Computed values

The reaction O-AlMe(OiPr)* + O3 → O-Al(OiPr)(OOOMe)* (oxidant's insertion; following O-H* + AlMe2(OiPr) → O-AlMe(OiPr)* + CH4; the grafted Al is bonded to one O and one OH of the surface) on α-cristobalite SiO2(101) with 4.9 single Si-OH groups per nm² (in-plane supercell area 1.63 nm²) was studied in transition-state theory on r2SCAN+rVV10 (remark: not checked against measurements; a barrierless path may exist; a lower path may exist; one determinant describes ozone poorly), where its log10 of the surface reaction rate constant in s⁻¹, starting from the adsorbed state, at 300 °C equals 11.2 and its log10 of the surface reaction rate constant in s⁻¹, starting from the adsorbed state, at 400 °C equals 11.3.
Within transition-state theory on ωB97M-V//r2SCAN+rVV10 with a CCSD(T) cluster correction, the reaction H* + H* → H2(g) (recombinative desorption; both atoms leave one Si atom) with both atoms from the first of two neighbouring top atoms that aren't dimerised (SiH-H and SiH-H) on hydrogen-covered silicon (001) 2×1 surface (in-plane supercell area 2.36 nm²) (remark: r2SCAN+rVV10 missed its lab check on barriers) is found to have a log10 k (k in s⁻¹) at 400 °C of -1.8, a log10 k (k in s⁻¹) at 600 °C of 1.8, a log10 k (k in s⁻¹) at 800 °C of 4.0 and a log10 k (k in s⁻¹) at 1000 °C of 5.5.
Within transition-state theory on r2SCAN+rVV10, the reaction GeH2* → Ge* + H2(g) (elimination from an adsorbed fragment; the group's H leaves with one of its own H atoms) bridging neighbouring atoms of two dimers in one row (Ge and Ge) on otherwise clean Si(001)-2×1, with its top layer of Ge (2.36 nm² cell) (remark: not checked against measurements; other bonds change too; the surface rearranged as it relaxed) is found to have a log10 k (k in s⁻¹) at 400 °C of 4.9, a log10 k (k in s⁻¹) at 600 °C of 6.9, a log10 k (k in s⁻¹) at 800 °C of 8.1 and a log10 k (k in s⁻¹) at 1000 °C of 9.0.